Simulation summary

Q: What does LAK give for VCrGe2O8 (space group Imm2, No. 44) (remark: doubtful: it includes the strain energy of another functional's geometry)?
A: The enthalpy of mixing ΔH_mix from the I41md end members CrGeO4 and VGeO4 is 1.309 meV/atom.